Simulation summary

Compound	Symmetry	Case	Functional	Remark	Result
Ca6Pt5Ag	Cmmm, #65	-	PBEsol	-	N(E) within ~0.4 eV of EF 0.259 states/eV per atom; Voigt–Reuss–Hill shear modulus 32.58 GPa; Young's modulus (Voigt–Reuss–Hill average) 85.25 GPa; Poisson's ratio (Voigt–Reuss–Hill average) 0.308; polycrystalline longitudinal sound velocity 3.649 km/s; aggregate shear-wave velocity VS 1.921 km/s
LuBiO4	C2/c, #15	-	revTPSS	-	calculated maximum gap around the Fermi energy 2.987 eV; calculated E_gap (HOMO-LUMO) 0.864 eV
Ag4Cu	Pmmm	-	SevenNet-l3i5 (machine-learned potential)	-	E_f 0.05 eV per atom
Ta2Nb5	I4/mmm, #139	neutral vacant niobium site (site 3 of 3), 35 atoms per supercell	r2SCAN	-	mean outward displacement of first-shell atoms from the defect site -0.089 angstrom; greatest distance moved by any host atom 0.095 angstrom
NiCu5	P-3m1, #164	(10-10) surface plane, 6.5 Å slab	HSE06	doubtful: it includes the strain energy of another functional's geometry	surface energy γ 1.49 J m⁻²
NiSbO2	C2221	-	PET-OMat-S (machine-learned potential)	-	volume per atom 14.1 Å³ per atom
CuAl3	P-3m1, #164	-	r2SCAN	-	cell length a 2.799 angstrom; cell length c 34.58 angstrom
LaNiGa3	I-4m2	(100) surface, 8.4 Å film	r2SCAN	-	surface energy γ 1.11 J m⁻²
PtAu5Ag4	P4/mmm, #123	(101) surface plane, 11.3 Å slab	PBEsol	doubtful	N(E) within ~0.2 eV of EF 0.429 states/eV per atom
Hf3TaSe8	P2/m, #10	-	MS-B86bl	doubtful: it includes the strain energy of another functional's geometry	E_f -1.13 eV per atom
Cs2TcBr6	-	(110) film, about 11 Å thick (on the ordered crystal's own axes), with Cl for the outermost Br	PBEsol	-	N(E) within ~0.2 eV of EF 1.500 states/eV per atom
TlSbO3	R-3, #148	neutral vacant thallium site, 30-atom host supercell, chemical potentials taken from the elemental phases	TM	doubtful: it includes the strain energy of another functional's geometry	ΔEf 2.81 eV
InGa4N5	Cm, #8	neutral vacant nitrogen site (site 4 of 5), 30-atom host supercell, chemical potentials taken from the elemental phases	r2SCAN+D3(BJ)	-	ΔEf 2.88 eV
CdZn3Se2Te2	Cm, #8	(010) surface plane, 10.5 Å slab	HISS	-	E_vac − E_CBM 3.50 eV
NbAu2	P6/mmm	Bi substituting for Nb, 1 in 9	r2SCAN	doubtful	energy of substitution 2.04 eV
Mn2Co4Au2N	I4/mmm, #139	-	HSE06	-	calculated VBM–CBM gap 0.00 eV
BaMg2Au	R3m	-	LDA	-	N(E) within ~0.4 eV of EF 0.734 states/eV per atom
Ru3Co2	P-3m1	(10-10) surface, 6.8 Å film	MACE-MPA-0 (machine-learned potential)	-	surface energy γ 2.45 J m⁻²
15R-SiC	-	niobium substitutional on silicon (site 2 of 5), 1-in-20 replacement	r2SCAN+D3(BJ)-ATM	-	net spin magnetisation per cell 0.970 Bohr magnetons; highest spin moment of any atom 0.424 Bohr magnetons
Ga8Sb7P	P3m1, #156	-	vdW-DF2	-	E_f -0.16 eV per atom
ScGaO3	R3, #146	titanium substitutional on scandium (site 1 of 2), 1-in-8 replacement	HSE06	-	calculated maximum gap around the Fermi energy 3.342 eV; calculated E_gap (HOMO-LUMO) 2.521 eV; net spin magnetisation per cell 1 Bohr magnetons; highest spin moment of any atom 0.704 Bohr magnetons
V4MoMn5	P4/mmm	-	PET-OMat-S (machine-learned potential)	-	lowest zone-centre optic mode frequency (negative when imaginary) 75.37 cm-1
LaAu2AgAl2	P-3m1, #164	(10-10) surface plane, 11.5 Å slab	LDA	-	N(E) within ~0.2 eV of EF 0.597 states/eV per atom
RbAgSe3	C2/c	Sb substituting for Se (4-fold site), 1 in 18	PBEsol	-	net spin magnetisation per cell 1 Bohr magnetons; highest spin moment of any atom 0.260 Bohr magnetons